## [Sn(NH₂OH)(H₂O)₄]²⁺ dissolved in water, roughly square pyramidal, singlet, ligand bound by 1 O on N, protonated at amine N; ligand, in any protonation state: hydroxylamine
ωB97M-V/SMD//B3LYP-D4 with no outer waters results
Wiberg bond order from Sn to the ligand's O on N: 0.50
Sn–Ow Wiberg bond index (min): 0.15
largest Sn–O(water) Wiberg bond index: 0.28